DFT results

crystal & case & functional & remark & core-level Al 2p binding-energy shift (relative to the mean line inside the amorphous Al2O3) [eV] & initial-state part of the Al 2p shift (relative to the mean line inside the amorphous Al2O3) [eV] & final-state (screening) part of the Al 2p shift (relative to the mean line inside the amorphous Al2O3) [eV] \\
\hline
a-Al2O3-coated a-InGaZn4O7 & Al atom (bonded to 4 O at 1.76 to 1.77 Å; 5.2 Å into the amorphous Al2O3 from the interface) in a stack & PBEsol ΔSCF on HSE06 geometries & atoms' shifts narrowly missed their lab check; one small model of the interface; the frozen core made Al's shifts 12% off in test molecules & 0.23 & 0.19 & 0.04 \\